Simulation summary

Compound	System	Functional	Remark	Segregation energy relative to a substitutional site in bulk Mo (negative = favorable segregation) [eV]
Cl at the Σ5 (001) twist grain boundary in bcc Mo	substituting for Mo 1.4 Å from the boundary plane, one solute atom per 0.99 nm²	r²SCAN	this method missed its lab check; the solute relaxes over 1 Å off that site	-1.91